First-principles data

TiSnSi8C10 in Pm was studied in DFT-LDA, where its energy of mixing from SnSi4C5 and TiSi4C5 in the R3m structure equals -12.39 meV/atom.